[ωB97X-D3(BJ)] homogeneous gas reaction CoH(PF₃)₄ + Cl → Co(PF₃)₄ + HCl (abstraction by Cl): entropy of reaction at 298 K and 1 bar = 44.1 J/(mol K), zero-point energy correction to the reaction enthalpy = -6.2 kJ mol⁻¹
[HSE06] HfZrO₄ (Pc, No. 7), strontium on the hafnium site neighboring titanium on the hafnium site, ordered alloy, lowest-energy configuration for each charge state (remark: not checked against measurements): relaxation volume in charge state -2 with the Fermi level at the valence band maximum = 12.1 Å3, relaxation volume for q = -2, EF at the CBM = 8.6 Å3, dΔE_f/dε for (001) in-plane biaxial strain (positive in tension), q = -2, εF = 0 at the VBM = -198 meV/%, slope of defect formation energy vs. tensile strain, uniaxial stress along [100], charge -2, Fermi level at the valence band edge = -38 meV/%
[PBEsol ΔSCF on r2SCAN+rVV10 geometries] (0001) face of beta-Si₃N₄ bearing 6.0 OH and 6.0 NH species per square nanometre, C atom (in C12H33N4Zr; bonded to 2 H, N and C; C-N 1.49 Å, C-C 1.51 Å) of reacted Zr(NEtMe)4 (turned into C12H33N4Zr (with H from the slab, on O)), adsorbed at a surface density of 0.67 × 10¹⁴ per cm² (remark: its lab check passed, but had no case like this; the surface is metastable, as it has a lower form; other products may be lower): C 1s binding energy (referenced to the vacuum level of the adsorbate-free surface, calibrated to one measured line) = 291.47 eV
[HSE06] V_O near the a-Al₂O₃/a-SiO₂ interface, d_int = 0.5 Å (in a-SiO₂, from interface #1) (remark: one site in one model; a metastable level; a lower state of another sort isn't counted; this method missed its lab check): Et − Ev (+2/+1), a-Al₂O₃ = 2.68 eV
[B3LYP-D4/C-PCM] the aqueous cleavage of the Al-N bond of AlCl2(H2O)-NHAl(OH)2(H2O) (a cluster model of AlN) by HF2⁻, 3 further explicit waters, etchant at 1 mol/L, a path on which the metal first binds the new group (remark: this method missed its lab check; the metal has fewer neighbors than in many solids, so may react far more easily than its film; the metal may hold too few waters; ωB97M-V's barriers on metals are below measured ones; forms with a further bridge, which can be much lower, were left out): Gibbs free energy rise ΔG (25 °C, between the two barrier-defining points of ωB97M-V) = 64.4 kJ mol⁻¹
[CCSD(T)//ωB97X-D3(BJ)] Rh(CH₃)₂Cl + Al(CH₃)₃ → Rh(CH₃)₃ + Al(CH₃)₂Cl (gas-phase ligand exchange) (remark: not checked against measurements): ΔH of reaction at 298 K = -96.5 kJ mol⁻¹
[HSE06] wurtzite AlN (P6₃mc, No. 186), zinc on the aluminum site neighboring zirconium on the aluminum site, charge +1, spin 1/2, about Cs symmetry, nucleus: Al with 4 N at 1.87 to 1.90 Å, 1.9 Å from the atom with the most spin, mean of 2 alike (remark: the isotropic part lacks core polarization): isotropic ²⁷Al HFCC = -24.1 MHz, ²⁷Al anisotropic hyperfine constant b (A∥ = a + 2b) = 1.00 MHz
[binary-encounter-Bethe (BEB) theory on G0W0 levels//ωB97X-D3(BJ)] gaseous PH(iPr), name: hydrido(isopropyl)phosphorus (remark: not checked against measurements): energy of the electron-impact ionisation cross-section maximum = 67 eV
[ωB97M-V//r2SCAN+rVV10] MgCl2(10-14), ligand transfer Cl* + CF3COOH → CF3COO* + HCl, which hands CF3COO to a top Mg atom (originally bonded to 5 Cl), 1.56 nm² cell (remark: not checked against measurements): ΔE_ads before reaction (negative if bound) = -1.00 eV, reaction energy at infinite separation of both reactants and products = -0.08 eV, reaction energy before product desorption, relative to the separated reactants = -0.50 eV, E_des of the gaseous product = 0.42 eV, energy of the separated products relative to the separated reactants, in the most stable surface configuration found = -0.20 eV
[r2SCAN ΔSCF on r2SCAN+rVV10 geometries] bare (110)-oriented tantalum surface, O atom (bonded to 3 Ta of the surface) of reacted N2O (split into N2 (on Ta) and O (on Ta)), adsorbed at a surface density of 0.81 × 10¹⁴ per cm² (remark: not checked against measurements; other products may be lower): O 1s binding energy shift relative to O bonded to N in gas-phase N₂O (work function of the adsorbate-free surface added) = -6.24 eV, O 1s BE shift, initial-state part (adsorbate-free surface WF added, reference: O bonded to N in gas-phase N₂O) = -1.47 eV, O 1s BE shift due to final-state effects, referenced to O bound to N in N₂O vapor (WF of the adsorbate-free surface added to the BE) = -4.77 eV
[r2SCAN ΔSCF on r2SCAN+rVV10 geometries] hydroxylated cubic bixbyite Y₂O₃(111) (3.1 bridging OH/nm²), O atom (in C2F3O2; bonded to C, and to Y of the surface) of the adsorbed product of the step OH* + CF3COOH → O2CCF3* + H2O, adsorbed at a surface density of 0.52 × 10¹⁴ per cm² (remark: not checked against measurements; the product may have lower forms): ΔBE_initial(O 1s) vs. O bonded to C in CF₃COOH(g) = -1.21 eV
[PBEsol on HSE06 geometries] monoclinic ZrO₂ (P2₁/c, No. 14), vanadium on the zirconium site, charge 0, spin 1/2, about C1 symmetry, nucleus: Zr with 7 O at 2.04 to 2.29 Å, 3.15 Å from the atom with the most spin (remark: not checked against measurements): CQ(⁹¹Zr) = -23.1 MHz
[LDA] perovskite CaTiO₃:C (1 C_Ti per 8 f.u.), at zero stress, P1 phase, pseudocubic a ≤ b ≤ c, monodomain, 0 K, strain held fixed (remark: the same calculation in r2SCAN+rVV10 missed its lab check; the cell is polar, so this may be a frozen ferroelectric's response; r2SCAN+rVV10 overestimates undoped CaTiO3's permittivity): min. principal dielectric constant (static) = 58.8, intermediate principal static dielectric constant = 72.5, largest principal component of the total (electronic + ionic) static dielectric tensor = 95.8
[PBEsol] phosphorus at the coincidence-lattice interface between Ir(111) and the N-terminated (0001̄) face of wurtzite-structure AlN, area per solute 0.77 nm², supercell with 4:3 surface cells, rotation angle 30°, in-plane strains in AlN of 1% and 1% (remark: the same calculation in r2SCAN missed its lab check; an idealized interface, with no sites tried inside the AlN; the fracture surfaces are metastable): Rice-Wang change in work of separation per solute atom, solute on the Ir fracture surface (negative if embrittling) = -1.54 eV
[r2SCAN on r2SCAN+rVV10 geometries] bare (111)-oriented aluminum surface, C atom (in C12H10Co2O6; bonded to 2 C and 2 Co) of reacted dicobalt hexacarbonyl tert-butylacetylene (rearranged), adsorbed at a surface density of 0.91 × 10¹⁴ per cm² (remark: other products may be lower): ground-state q_Bader(C) = -0.19 e
[HSE06] HfO₂:(Ca,Mo) in the polar Pca2₁ phase, on 3.12% and 3.12% of cation sites respectively, 0 GPa, Hf₃₀CaMoO₆₄ quasirandom supercell, single configuration (remark: not checked against measurements): bulk modulus (Voigt–Reuss–Hill average) = 187 GPa, shear modulus G (VRH) = 108 GPa
[rev-vdW-DF2] CH3NHCH2CH2N(CH3)CH3 adsorbed on Al-terminated NiAl(100) (remark: this method missed its lab check on binding energies): harmonic ΔG_ads at 200 °C, 10 Pa = -0.48 eV, harmonic ΔG_ads at 300 °C, 10 Pa = -0.17 eV, harmonic ΔG_ads at 400 °C, 10 Pa = 0.15 eV
[PBEsol] amorphous SiO₂ surface carrying 4.1 × 10¹⁴ OH/cm², band of the Si-O stretch of OH bonded to Si (mixed with the motion of the slab's own bonds; 4 modes per cell) at the reacting site before the step O-H* + SiMe3(OMe) → O-SiMe2(OMe)* + CH4, A_cell = 1.5 nm² (remark: such values missed their lab check in r2SCAN+rVV10; one small patch, and a learned potential made the glass): intensity-weighted ⟨ν̃_harm⟩ = 960 cm^-1
[RPBE ΔSCF on r2SCAN+rVV10 geometries] bare (110)-oriented copper surface, surface Cu atom (bonded to 7 Cu, and to N of the adsorbate; 0.1 Å above the adsorbate-free surface's top heavy atom; one of 2 alike) beside the adsorbed product of the step SiMe3(NMe2) → SiMe3* + NMe2*, adsorbed at a surface density of 0.93 × 10¹⁴ per cm² (remark: its lab check passed, but had no case like this; the product may have lower forms): Cu 2p3/2 BE (vs. EF, one-point calibration to experiment) = 932.33 eV, Cu 2p3/2 binding energy shift relative to the substrate peak = -0.48 eV
[r²SCAN] bare Mo(110), one impact of a neutral 5 eV F atom, incident along the normal, on a line that passes 0.87 Å from Mo at the top and 0.84 Å from Mo 2.1 Å below the top, slab at 0 K, at the moment of the greatest force on the projectile (remark: not checked against measurements; one trajectory, not a mean): potential energy V (zero for the slab at rest with the projectile far away) = 1.70 eV
[r2SCAN on HSE06 geometries] zircon-type HfSiO₄, boron on the silicon site neighboring a silicon-on-hafnium antisite, spin-1/2 center with charge -2, near-Cs symmetry: N↑ − N↓ summed over all B atoms = 0.00 electrons, N↑ − N↓ summed over all Hf atoms = 0.01 electrons, N↑ − N↓ summed over all O atoms = 0.35 electrons, N↑ − N↓ summed over all Si atoms = 0.64 electrons
[HSE06 on r2SCAN geometries] amorphous In-Ga oxide (In:Ga = 1:2), In atom (bonded to 5 O; 3.75 Å from the defect) at an O vacancy holding one H (charge -1; as H on metal; the missing O was bonded to 3 In and 1 Ga; nearest metals Ga at 1.8 Å, In at 2.2 Å, In at 2.4 Å, In at 2.7 Å and Ga at 2.8 Å) (remark: such values missed their lab check, which had only other elements; a learned potential made the glass; metals trap two of the electrons, and in HSE06 such forms are almost never as stable as charge +1; includes a lasting rearrangement of the glass): ¹¹⁵In NMR quadrupolar coupling parameter C_Q = 221 MHz
[ωB97M-V//ωB97X-D3(BJ)] gaseous WOCl4(thf), name: tetrachlorooxo(tetrahydrofuran)tungsten (remark: an electronic state is unsure): cation energy change on optimisation from the neutral molecule's geometry = -1.04 eV
[LAK on r2SCAN geometries] InGaZnO₄ (R3m) containing 1.4×10²¹ cm⁻³ of Te_Ga defects (11.1% of Ga sites), crystalline, separate Ga and Zn layers, periodic dopants (q = 0, site sym. m), undoped r2SCAN cell, w/o SOC (remark: not checked against measurements; another form is close in energy, and other methods may prefer it): theoretical band-centre energy of the second-lowest majority-spin gap-state band, referenced to the VBM = 1.54 eV, theoretical onset of the second-lowest majority-spin impurity band in the band gap above the VBM = 1.49 eV, theoretical top of the second-lowest majority-spin impurity band in the band gap, measured from the valence-band maximum = 1.58 eV, fractional occupancy of the second-lowest impurity band in the band gap, majority spin = 100 %, percentage of the second-lowest majority-spin gap impurity band residing on the Te atom = 50 %, site-projected weight on the neighbors of Te (second in-gap impurity band from the bottom, majority spin) = 32 %
[r2SCAN+rVV10 on rescaled rev-vdW-DF2 geometries] inward migration of F at the NiSi₂(111) surface with Si termination, weakest-bound atom of a 5.9 atoms/nm² F adlayer (3 per supercell), from its preferred adsorption site to its preferred subsurface site in the top 2.58 Å, others still adsorbed (remark: not checked against measurements; a whole plane shifted sideways, so it may depend on the slab's size; the saddle leads to a state with another adatom moved): effective barrier for the overall process, ZPE not included = 4.53 eV
[r2SCAN + T-matrix] rutile GeO2 (P42/mnm), vacancy on O's site, charge +2 (remark: not checked against measurements; the defect's scattering is probably a little low; a charged defect's resonance can depend on the cell's size; a lower structure may have been missed; this charge state may not be the stable one): lowest resonant phonon-scattering frequency, sharp or broad, from the scattering phase shifts = 4.5 THz
[RPBE on rescaled r2SCAN geometries] orthorhombic Cu₃Al (Pmmn, No. 59), unsupported (001) film with a thickness of 0.89 nm, made, [010] transport at 300 K, Al/Cu termination on both sides with the cut 0.77 Å above the next Cu layer, 8 atomic layers, axes chosen so that a is shorter than b (remark: not checked against measurements): ballistic conductance per unit width = 9.37 G₀/nm, conductance per unit cross-section in the ballistic limit = 0.793 ×10¹⁵ S/m², area-normalized ballistic conductance relative to bulk = 0.832, σ/σ_bulk (same constant τ) = 0.785
[r2SCAN on r2SCAN+rVV10 geometries] bare β-Ga₂O₃ (010) surface, O atom (bonded to C; O-C 1.14 Å; one of 3 alike) of intact adsorbed Mo(CO)6, adsorbed at a surface density of 0.73 × 10¹⁴ per cm² (remark: the surface is metastable, as it has a lower form): ground-state q_Bader(O) = -1.12 e, Q_Bader of O (final state, incl. core-hole charge) = -0.68 e, ΔN_Bader of the adsorbate (core-hole state minus ground state, overestimates charge transfer) = 0.21, peak-to-peak variation of the initial-state oxygen 1s shift among like atoms = 0.23 eV
[optB88-vdW//rev-vdW-DF2] reaction Ir(MeCp)(cod)* → Ir(cyclo[C(CH2)CHCHCHCH])(cod)* + H* on Ir(111) precovered with 5.0 O per nm², 1.61 nm² cell, cod: 1,5-cyclooctadiene (remark: the same calculation in rev-vdW-DF2 missed its lab check on clean surfaces' barriers; any barrier to entering the layer is left out): transition-state energy referenced to the vapour-phase reactant = -0.81 eV
[HSE06-D3(BJ) on r2SCAN+rVV10 geometries] antiparallel ZnBr₂/SnSe₂ heterobilayer (CdI₂-type ZnBr₂ on top) in AbC AcB stacking, stacking listed bottom to top, anions in uppercase, layers strained to a common in-plane lattice constant (remark: not checked against measurements): ΔV (top vacuum − bottom vacuum) = 85.6 mV
[ωB97M-V//r2SCAN+rVV10] Ge(110) with every top Ge atom bearing a single H, etch step (*Ge)(*GeH)2GeBr + Br2(g) → (*GeH)2GeBr2 + *GeBr (Br2 breaking the Ge-Ge back bond), A = 1.36 nm² per surface cell (remark: not checked against measurements): ΔE_ads before reaction (negative if bound) = -0.27 eV, E(product) − E(separated reactants) = -1.30 eV
[r²SCAN] a-Ga-Zn-O (cation ratio Ga:Zn = 1:2), O atom (bonded to 1 Ga and 2 Zn; 2.39 Å from the defect) at interstitial H (charge -1; as a hydroxyl; nearest metals Ga at 2.5 Å, Zn at 2.6 Å, Ga at 2.7 Å, Zn at 2.7 Å and Zn at 2.7 Å) (remark: not checked against measurements; a learned potential made the glass; metals trap two of the electrons, and in HSE06 such forms are almost never as stable as charge +1; without the cell's charged background, about 0.2 eV higher per unit of positive charge; with the core hole its sign may differ): initial-state O 1s core-level binding energy shift relative to the O average in the defect-free film = -0.26 eV, defect-induced initial-state shift in the O 1s binding energy of the same atom = -0.05 eV